Computed values

reaction Ir(Me-amd)(CO)2* → Ir(Me-amd)(CO)* + CO* on Ir(111) precovered with 11.2 Al per nm², 1.61 nm² cell, Me-amd: N,N'-dimethylacetamidinate / RPBE//rev-vdW-DF2 (remark: the surface itself rearranges; an adsorbed state may be short-lived; the barrier may be far too high, as the path may not begin at the reactant's lowest pose; the search may have missed a lower arrangement of the layer) / E_a from the adsorbed reactant 1.65 eV
a-Al2O3/bixbyite In2O3(001), O atom (bonded to 4 Al at 1.86 to 1.95 Å; 5.0 Å from the defect's centre; 5.2 Å into the amorphous Al2O3 from the interface) at an O vacancy (charge +2; 1.9 Å into the amorphous Al2O3 from the interface) in a stack / HSE06 ΔSCF (remark: atoms' shifts narrowly missed their lab check; one small model of the interface; includes a wider rearrangement of the stack; includes this model's interface dipole) / core-level O 1s binding-energy shift (relative to the mean line inside the bixbyite In2O3 without the defect) 2.18 eV
a-In-Ga-O (cation ratio In:Ga = 2:1), O atom (bonded to 3 In and 1 Ga; 3.21 Å from the defect) at an O vacancy (charge +2; the missing O was bonded to 3 In; nearest metals In at 2.2 Å, In at 2.3 Å, In at 2.5 Å, In at 3.4 Å and In at 3.4 Å) / DFT-r2SCAN (remark: not checked against measurements; a learned potential made the glass; without the cell's charged background, about 0.2 eV higher per unit of positive charge; with the core hole its sign may differ) / ΔE_B(O 1s, initial state) with respect to the pristine-film O average 0.76 eV / initial-state chemical shift of the O 1s XPS binding energy from the same atom's defect-free value 0.17 eV
zinc- and tungsten-codoped wurtzite GaN, with 6.25% and 2.08% of cation sites occupied, respectively, unstressed, disorder represented by a single Ga44Zn3WN48 quasirandom cell / HSE06 on r2SCAN+rVV10 geometries (remark: this method missed its lab check) / calculated energy gap (counting any defect levels) 2.43 eV
α-cristobalite SiO2(101) with a single-silanol surface concentration of 4.9 × 10¹⁴ cm⁻², reaction In-O-H* + InMe3 → In-O-InMe2* + CH4 (next cycle's ligand exchange; following O-H* + InMe3 → O-InMe2* + CH4 and then O-InMe2* + H2O → O-InMe(OH)* + CH4 and then O-InMe(OH)* + H2O → O-In(OH)2* + CH4; the grafted In is bonded to one O and one OH of the surface), 1.63 nm² supercell / r2SCAN+rVV10 (remark: not checked against measurements; the reference surface relaxed to a lower form; the starting fragment isn't quite the equation's) / binding energy of the reactant to the surface (negative if bound) -0.84 eV
Cu substituting for Si at the Σ3 (111)[1-10] symmetric tilt grain boundary in fluorite NiSi2, one solute atom per 0.88 nm² / RPBE (remark: not checked against measurements) / segregation energy at the most stable site, relative to a substitutional site in bulk NiSi2 (negative = favorable segregation) 1.08 eV
hydroxylated monoclinic ZrO2(-111), with 4.5 bridging OH per nm², O atom (bonded to H and C, and to Zr of the surface; donating an H bond to O) of intact adsorbed BuOH, coverage 0.75 per nm² / r2SCAN on r2SCAN+rVV10 geometries (remark: a bond of the surface opens) / Bader atomic charge q(O) in the electronic ground state -1.27 e / net Bader charge of the core-ionized oxygen atom, core-hole charge included -0.76 e / Bader electron gain ΔN of the adsorbate in response to core ionization (overestimates the transferred charge) 0.22
oxygen vacancy near the a-La2O3/a-SiO2 interface, z = 1.6 Å into amorphous SiO2, with z = 0 at interface 1 / HISS (remark: one site in one model; shallow levels aren't counted; the defect moves or rebonds away from this site) / equilibrium trap charge state with E_F at E_v of a-La2O3 2 e / q(E_F = E_CBM), a-La2O3 0.00 e
Ni2Al3 intermetallic (P-3m1), Bi-for-Al substitution, lowest of the nonequivalent sites, elemental-reference or zero-vacancy-energy bounds for the rich limits, equilibrium with other compounds disregarded / optB86b-vdW on r2SCAN geometries (remark: not checked against measurements) / heat of solution of bulk bismuth at the Ni-rich limit 0.92 eV / heat of solution of bulk bismuth at the Al-rich limit 1.95 eV
Si0.5Ge0.5(100)-(2×1), with one F on each dimer atom, etch step (*Ge)(*Si)(*SiF)GeF + H(g) → (*Ge)(*SiF)GeHF + *Si• (H• breaking the Ge-Si back bond, from the Ge side), at a site with one Ge that starts bonded to F at 1.75, Si at 2.40, Si at 2.47 and Ge at 2.44 Å, whose 2.40 Å bond breaks, 1.22 nm² cell / HSE06-D3(BJ)//r2SCAN+rVV10 (remark: not checked against measurements; one random arrangement of the alloy) / reaction energy ΔE_r (product relative to isolated reactants) -0.93 eV / relative energy of the product at the best site found (separated reactants as zero) -1.02 eV
reaction CoCp(CO)2* → Co(CO)2* + (Cp)* on Co(0001) / r2SCAN+rVV10//rev-vdW-DF2 (remark: the same calculation in rev-vdW-DF2 missed its lab check; its magnetic state may differ from rev-vdW-DF2's; the path may rise further; only an estimate, as no saddle converged) / E_a from the adsorbed reactant 1.29 eV / TS energy vs. gas-phase reactant -1.41 eV
intermediate in the gas-phase ligand-exchange reaction HfH(CH3O)3 + BH3 → HfH2(CH3O)2 + BH2OCH3, singlet, with both the reactant and the product bonds / ωB97M-V//ωB97X-D3(BJ) (remark: not checked against measurements) / 298 K enthalpy referenced to the isolated reactants -124.6 kJ/mol
amorphous phase of In-Ga-Zn-O with 1:1:4 cation stoichiometry, O atom (bonded to 1 In, 1 Ga and 1 Zn; 2.65 Å from the defect) at interstitial H (charge +1; as a hydroxyl; nearest metals Zn at 2.3 Å, Ga at 2.6 Å, Ga at 2.7 Å, In at 2.9 Å and Zn at 2.9 Å) / DFT-r2SCAN (remark: not checked against measurements; a learned potential made the glass; without the cell's charged background, about 0.2 eV higher per unit of positive charge; with the core hole its sign may differ) / ΔE_B(O 1s, initial state) with respect to the pristine-film O average -0.04 eV / initial-state chemical shift of the O 1s XPS binding energy from the same atom's defect-free value 0.04 eV
NH-terminated TiN(111) (1 ML of NH on the sites of the next N layer), C atom (bonded to 3 H and Al; one of 3 alike) of intact adsorbed AlMe3, surface coverage 1.08 nm⁻² / r2SCAN ΔSCF on r2SCAN+rVV10 geometries (remark: not checked against measurements; an idealized termination; the hole is probably overscreened in this small cell) / C 1s CLS (reference: C bonded to 3 H and Al in TMAl gas, WF of the adsorbate-free surface added) -3.31 eV / final-state (screening) part of the C 1s shift (relative to C bonded to 3 H and Al in gaseous AlMe3, after adding the adsorbate-free surface's work function) -1.61 eV
gas-phase dissociative electron attachment e⁻ + Nb(SiMe3)Cl4 → Nb(SiMe3)Cl3⁻ + Cl / ωB97M-V//ωB97X-D3(BJ) (remark: not checked against measurements) / thermodynamic threshold (T = 0 K) 0.91 eV
O vacancy close to the Ge(001)/GeO2 interface, distance to interface 2 = 0.9 Å, in a-GeO2, Ge coordination number 2 / DFT-HSE06 (remark: one site in one model) / net spin magnetic moment in charge state -2 0.00 μB / shortest Ge–Ge internuclear distance across the vacancy with defect charge q = -2 4.35 Å
Al(CH3CH(CH2)CH3)Cp adsorbed on Al-terminated NiAl(100) / r2SCAN+rVV10//rev-vdW-DF2 (remark: the same calculation in rev-vdW-DF2 missed its lab check; an adsorbate's ring lies on the surface, and has nearly left its metal; some starts fell apart, so it may be short-lived) / E_form (ref. Al(s), CH4(g), H2(g)) 7.07 eV
wurtzite aluminum nitride, Zn-for-Al substitution neighboring a Zn-for-Al substitution, charge 0, spin 1, about Cs symmetry, nucleus: Zn with 4 N at 1.94 to 2.30 Å, part of the defect, 1.98 Å from the atom with the most spin / r2SCAN on HSE06 geometries (remark: sensitive to the k-mesh) / zinc-67 nuclear quadrupole coupling constant (NQCC) 58.1 MHz / net unpaired spin inside the atomic Voronoi polyhedron 0.061 electrons
gaseous Sc(OEt)2, name: diethoxoscandium / ωB97M-V//ωB97X-D3(BJ) (remark: not checked against measurements) / EA (adiabatic) 0.67 eV
F adsorbed on clean Nb(110), coverage 19.6 nm⁻², reaction F(g) → F(surface), 0.92 nm² surface cell / r2SCAN+rVV10 (remark: this method missed its lab check; a rebuilt layer, which a real surface needn't reach) / average ΔE of reaction over the coverage range from zero to the present coverage -5.52 eV
Ru(0001), with a full layer of H in fcc hollows, C atom (bonded to 2 H, N and C; one of 4 alike) of intact adsorbed SiH2(NEt2)2, coverage 0.63 per nm² / RPBE ΔSCF on r2SCAN+rVV10 geometries (remark: its lab check passed, but had no case like this; at best metastable, as a reacted form is lower) / C 1s core-level binding energy relative to E_F (calibrated against one experimental peak) 285.47 eV
NiCl2(10-14) with a single NiCl2 unit added, reaction Ni(PEt3)2* + 2 Cl* → NiCl2(PEt3)2(g) at the added Ni atom (originally bonded to 4 Cl), 1.44 nm² surface cell / HSE06-D3(BJ)//r2SCAN+rVV10 (remark: not checked against measurements; another spin state is close in energy) / desorption energy of the etching product 1.97 eV
OH adsorbed on the Rh(100) surface / optB88-vdW//rev-vdW-DF2 (remark: the same calculation in rev-vdW-DF2 missed its lab check) / formation energy with H2O(g) and H2(g) as reference states -0.36 eV
reaction CH3C* → CH3* + C* on Al-terminated D023-ZrAl3(110) / harmonic transition-state theory on optB88-vdW//rev-vdW-DF2 (remark: the same calculation in rev-vdW-DF2 missed its lab check on barriers) / 200 °C forward rate constant, log10(k/s⁻¹) -0.4 / 300 °C forward rate constant, log10(k/s⁻¹) 2.0 / 400 °C forward rate constant, log10(k/s⁻¹) 3.7 / base-10 logarithm of the per-site reverse rate constant in s⁻¹ at 300 °C and unit coverages 2.7
cubic La2O3 (Ia-3), Pt on La's site, on the 24d site with 6 O neighbours at a mean 2.45 Å, in the growth that favours it most, with chemical potentials relative to the elements of -0.49 eV for Pt and -7.53 eV for La / r2SCAN with HSE06 band edges (remark: not checked against measurements) / energy of formation for net charge -2 with the electron chemical potential at the VBM 7.61 eV / energy of formation for net charge -3 with the electron chemical potential at the VBM 10.40 eV / defect formation energy E^f for a mid-gap Fermi level 2.09 eV
a-Ga-Zn-O (cation ratio Ga:Zn = 2:1), Ga atom (neighbours O at 1.83, 1.84 and 1.87 Å; nearest metal Ga at 2.71 Å; 1.72 Å from the defect) with the most spin in its sphere at an O vacancy (charge +1; the missing O was bonded to 2 Ga and 1 Zn; nearest metals Ga at 1.7 Å, Ga at 1.7 Å, Zn at 2.1 Å, Zn at 3.6 Å and Zn at 3.8 Å) / HSE06 on r2SCAN geometries (remark: not checked against measurements; a learned potential made the glass; this method's Ga and In couplings were 30 to 70% too small in two measured radicals; the isotropic part lacks core polarization; this form is never the stable one in HSE06) / ⁶⁹Ga isotropic hyperfine coupling constant 1222 MHz / ⁶⁹Ga hyperfine tensor eigenvalue closest to zero 1160 MHz / principal value of A(⁶⁹Ga) with the second-largest magnitude 1163 MHz / ⁶⁹Ga hyperfine coupling A_zz (largest-magnitude principal value) 1344 MHz
Pd substituting for one Si atom at a depth of 0.4 Å in Sc-terminated ScSi(010), lattice constants c < a < b / rev-vdW-DF2 / perpendicular height of palladium measured from the outermost atoms of the clean surface -0.35 Å / off-center displacement of Pd 0.04 Å / nearest Pd–Si separation 2.49 Å / nearest Pd–Sc separation 2.71 Å / partial charge on Pd from Bader analysis -1.73 e / maximum displacement of the host atoms 0.06 Å
MoS2 in the monolayer limit, one impact of a neutral 25 eV Xe atom, incident along the normal, aimed at a point 0.1 Å from the highest Mo atom, on a line that passes 1.77 Å from S at the top and 1.80 Å from S at the top, slab at 0 K, at the moment of the greatest force on the projectile / r2SCAN molecular dynamics (remark: one trajectory, not a mean) / force acting on the projectile 16.7 eV/Å / projectile distance to the closest sulfur atom 2.35 Å / depth z of the projectile (z = 0 at the topmost host atom, z > 0 below) -1.17 Å / projectile kinetic energy 12.15 eV
pentatitanium trisilicide (P63/mcm), Cl trapped at a vacancy of Ti, lowest in energy of the symmetry-distinct Ti sites, Cl–Ti coordination number 5 / DFT-r2SCAN / energy quantum of the softest of the three localised chlorine vibrations with the host held fixed 26 meV / ħω_2 of Cl in the frozen host (ω_1 ≤ ω_2 ≤ ω_3) 38 meV / ħω_max of the three Cl modes (fixed host) 39 meV
cobalt disilicide (Fm-3m), O trapped at a vacancy of Co, O in 2-fold Si coordination / RPBE on rescaled r2SCAN geometries (remark: not checked against measurements) / binding energy of interstitial oxygen to the vacancy excluding ZPE (positive for attraction) 1.15 eV / E_b(O–vacancy) for interstitial O (positive = bound, incl. r²SCAN ZPE) 1.15 eV
Si(110), with one H on each top Si atom, etch step (*Si)(*SiH)Si(OH)2 + H2O(g) + H2O(g) → (*Si)Si(OH)3 + *SiH2 + H2O(g) (H2O breaking the Si-Si chain bond, with a second H2O as the proton's relay; once the site has reacted with 1 H2O), 1.25 nm² cell / HSE06-D3(BJ)//r2SCAN+rVV10 with a ωB97M-V cluster correction (remark: r2SCAN+rVV10 missed its lab check on barriers) / E_a (from the adsorbed state) 2.00 eV / saddle-point energy relative to the separated-reactant asymptote 1.11 eV / reverse barrier height measured from the adsorbed product state 1.70 eV
a-In-Ga-O (cation ratio In:Ga = 1:1), O atom (bonded to 3 In and 1 Ga; 3.36 Å from the defect) at an O vacancy with one H 2.1 Å away (charge -1; as H on metal; the missing O was bonded to 1 In and 2 Ga; the metals nearest to the vacant site are Ga at 1.4 Å, In at 1.7 Å, Ga at 2.5 Å, Ga at 3.4 Å and Ga at 3.4 Å) / DFT-r2SCAN (remark: such values missed their lab check; a learned potential made the glass; the structure isn't a minimum in HSE06; metals trap two of the electrons, and in HSE06 such forms are almost never as stable as charge +1) / ¹⁷O quadrupolar coupling constant C_Q 1.70 MHz / η_Q 0.78